According to r²SCAN+rVV10, Ca3LaSe4 (I4/mmm) has a bare intraband plasma frequency ħω_p of 3.25 eV, a lowest unscreened intraband plasma energy over electric-field directions of 3.00 eV, a lowest plasmon energy ħω_pl of 1.34 eV, an interband absorption onset energy of 1.54 eV, a width of the transparency window above the plasmon of 0.20 eV and a solar absorptance of an opaque sample of 71 %.
At the r²SCAN+rVV10 level, ordered LaSe$_{0.25}$S$_{0.75}$ (No. 65) shows a bare intraband plasma frequency ħω_p of 4.17 eV, a lowest unscreened intraband plasma energy over electric-field directions of 3.69 eV, a lowest plasmon energy ħω_pl of 11.73 eV, a plasmonic quality factor −ε$_1$/ε$_2$ at 633 nm of 1.5, a solar absorptance of an opaque sample of 39 % and a light transmittance τ$_v$ of a 10 nm layer of 78 %.
According to DFT-r2SCAN, intermetallic Sc$_3$RhIn$_2$ (No. 65) has a bare intraband plasma frequency ħω_p of 2.87 eV, a lowest unscreened intraband plasma energy over electric-field directions of 2.42 eV, a lowest plasmon energy ħω_pl of 12.86 eV, a solar absorptance of an opaque sample of 46 %, a light transmittance τ$_v$ of a 10 nm layer of 29 % and a spectral width of the hyperbolic regime of 0.00 eV.
At the DFT-r2SCAN level, intermetallic Zr$_5$AlPb$_3$ (No. 193) shows a bare intraband plasma frequency ħω_p of 2.70 eV, a lowest unscreened intraband plasma energy over electric-field directions of 1.90 eV, a lowest plasmon energy ħω_pl of 16.23 eV, a solar absorptance of an opaque sample of 48 %, a light transmittance τ$_v$ of a 10 nm layer of 24 % and a spectral width of the hyperbolic regime of 0.00 eV.
According to DFT-r2SCAN, intermetallic HfIn (No. 123) has a bare intraband plasma frequency ħω_p of 5.42 eV, a lowest unscreened intraband plasma energy over electric-field directions of 4.44 eV, a lowest plasmon energy ħω_pl of 14.17 eV, a solar absorptance of an opaque sample of 46 %, a light transmittance τ$_v$ of a 10 nm layer of 26 % and a spectral width of the hyperbolic regime of 0.00 eV.
At the DFT-r2SCAN level, the lanthanum thorium protactinium nitride La$_3$ThPa$_2$N$_6$ (No. 12) shows a bare intraband plasma frequency ħω_p of 3.07 eV, a lowest unscreened intraband plasma energy over electric-field directions of 2.81 eV, a lowest plasmon energy ħω_pl of 11.97 eV, a plasmonic quality factor −ε$_1$/ε$_2$ at 633 nm of 0.17, a solar absorptance of an opaque sample of 52 % and a light transmittance τ$_v$ of a 10 nm layer of 60 %.
According to DFT-r2SCAN, intermetallic Y$_2$Ag$_3$In (No. 69) has a bare intraband plasma frequency ħω_p of 3.95 eV, a lowest unscreened intraband plasma energy over electric-field directions of 3.63 eV, a lowest plasmon energy ħω_pl of 11.41 eV, a plasmonic quality factor −ε$_1$/ε$_2$ at 633 nm of 0.63, a solar absorptance of an opaque sample of 37 % and a light transmittance τ$_v$ of a 10 nm layer of 41 %.
According to DFT-r2SCAN, intermetallic BaMgPd (No. 129) has a bare intraband plasma frequency ħω_p of 3.23 eV, a lowest unscreened intraband plasma energy over electric-field directions of 2.34 eV, a lowest plasmon energy ħω_pl of 7.23 eV, a plasmonic quality factor −ε$_1$/ε$_2$ at 633 nm of 0.51, a solar absorptance of an opaque sample of 39 % and a light transmittance τ$_v$ of a 10 nm layer of 37 %.
According to DFT-r2SCAN, intermetallic Co$_2$Ni$_7$ (No. 162) has a bare intraband plasma frequency ħω_p of 6.44 eV, a lowest unscreened intraband plasma energy over electric-field directions of 6.10 eV, a plasmonic quality factor −ε$_1$/ε$_2$ at 633 nm of 0.52, a solar absorptance of an opaque sample of 27 %, a light transmittance τ$_v$ of a 10 nm layer of 18 % and an average interband dielectric loss factor ε″ over the 800–2500 nm band of 40.
At the DFT-r2SCAN level, the hafnium vanadium phosphide HfV$_6$P$_4$ (No. 187) shows a bare intraband plasma frequency ħω_p of 2.14 eV, a lowest unscreened intraband plasma energy over electric-field directions of 1.89 eV, a lowest plasmon energy ħω_pl of 21.24 eV, a solar absorptance of an opaque sample of 43 %, a light transmittance τ$_v$ of a 10 nm layer of 20 % and a spectral width of the hyperbolic regime of 0.00 eV.
According to DFT-r2SCAN, Ca2IrCu3Ge4 (P-4m2) has a bare intraband plasma frequency ħω_p of 5.27 eV, a lowest unscreened intraband plasma energy over electric-field directions of 3.15 eV, a lowest plasmon energy ħω_pl of 15.31 eV, a plasmonic quality factor −ε$_1$/ε$_2$ at 633 nm of 1.0, a solar absorptance of an opaque sample of 34 % and a light transmittance τ$_v$ of a 10 nm layer of 42 %.
According to DFT-r2SCAN, Pd2RuTe2 (Ibam) has a bare intraband plasma frequency ħω_p of 2.66 eV, a lowest unscreened intraband plasma energy over electric-field directions of 2.46 eV, a lowest plasmon energy ħω_pl of 16.94 eV, a solar absorptance of an opaque sample of 45 %, a light transmittance τ$_v$ of a 10 nm layer of 20 % and a spectral width of the hyperbolic regime of 0.00 eV.
At the DFT-r2SCAN level, the neptunium nitride Np$_2$N$_3$ (No. 206) shows a bare intraband plasma frequency ħω_p of 0.57 eV, a solar absorptance of an opaque sample of 67 %, a light transmittance τ$_v$ of a 10 nm layer of 55 % and an average interband dielectric loss factor ε″ over the 800–2500 nm band of 13.
According to DFT-r2SCAN, the scandium aluminum carbide Sc$_5$Al$_3$C$_4$ (No. 127) has a bare intraband plasma frequency ħω_p of 2.22 eV, a lowest unscreened intraband plasma energy over electric-field directions of 1.94 eV, a lowest plasmon energy ħω_pl of 17.87 eV, a solar absorptance of an opaque sample of 57 %, a light transmittance τ$_v$ of a 10 nm layer of 28 % and a spectral width of the hyperbolic regime of 0.00 eV.
At the DFT-r2SCAN level, Y2NiAuAl6 (P4mm) shows a bare intraband plasma frequency ħω_p of 4.65 eV, a lowest unscreened intraband plasma energy over electric-field directions of 4.15 eV, a lowest plasmon energy ħω_pl of 14.45 eV, a plasmonic quality factor −ε$_1$/ε$_2$ at 633 nm of 0.07, a solar absorptance of an opaque sample of 40 % and a light transmittance τ$_v$ of a 10 nm layer of 20 %.
At the DFT-r2SCAN level, the calcium manganese phosphide CaMn$_6$P$_4$ (No. 187) shows a bare intraband plasma frequency ħω_p of 2.17 eV, a lowest plasmon energy ħω_pl of 18.39 eV, a solar absorptance of an opaque sample of 51 %, a light transmittance τ$_v$ of a 10 nm layer of 29 % and an average interband dielectric loss factor ε″ over the 800–2500 nm band of 26.